Computed values

Crystal; Symmetry; Functional; Formation enthalpy [eV per atom]
Pt5Zn2; Ibam; DFT (r2SCAN); -0.28